DFT results

[r²SCAN] hexagonal BaCo2Ge (P6_3/mmc): density of states within about 0.2 eV of the Fermi level = 0.318 states/eV per atom, spin polarisation near the Fermi level = -18.75 %, largest spin moment on one atom = 1.775 μB